First-principles data

When the (100) LaSeCl surface in Pnma, #62 (11.3 Å film) is calculated with r²SCAN, the EA is 4.30 eV.
When a sheet of MoSeTe in Pnnm (2 layers) is calculated with HSE06+D3, the EA is 3.71 eV.
When the (100) SnGe surface in P2₁, #4 (12.6 Å film, hydrogen-capped) is calculated with r2SCAN+D3(BJ)-ATM, the EA is 4.07 eV.
When the (100) BaAgBi surface in P4/nmm, #129 (12.4 Å film) is calculated with r2SCAN+D3(BJ)-ATM, the EA is 3.07 eV.
When the (001) Na₂ThAg₂Se₄ surface in C2/m, #12 (6.9 Å film) is calculated with vdW-DF2, the EA is 2.95 eV.
When the (010) BaHfSe₃ surface in Cmcm, #63 (10.7 Å film) is calculated with optB88-vdW, the EA is 3.82 eV.
We ran HSE on the (110) BaGeP₂ surface in I4̄2d, #122 (10.2 Å film) and found that its EA is 2.71 eV.
When the (001) NaLiTe surface in Pnma, #62 (8.3 Å film) is calculated with HSE, the EA is 1.64 eV.
We ran HSE on the (100) surface of Hg5SeTe4 in I-4 (20.3 Å film) and found that its EA is 4.50 eV.
When the (010) SnPtO₄ surface in Cmmm, #65 (9.9 Å film) is calculated with HISS+SOC, the EA is 6.42 eV.
When the (001) trirutile zinc tantalate surface (4.6 Å film) is calculated with AM05, the EA is 7.16 eV.
When a sheet of BiSb2GaSe6 in Cm (2 layers) is calculated with rVV10 (remark: doubtful), the EA is 5.12 eV.